1. Ge3Si3N8 (space group P-6), +1.5% biaxial strain in the (0001) plane, other dimensions held: optB88-vdW calculated band-gap energy 2.64 eV
2. CsMgF3 (space group Pm-3m): GW (G₀W₀@LDA) calculated band-gap energy 10.41 eV